Calculated properties

| Formula | System | Functional | Sn–Cl Wiberg BO | min. Sn–O(aqua) Wiberg bond order (WBO) | max. WBI(Sn–OH2) |
|---|---|---|---|---|---|
| [SnCl(H2O)3]+ in water | seesaw, singlet | ωB97M-V/SMD//B3LYP-D4 with no outer waters | 0.73 | 0.24 | 0.32 |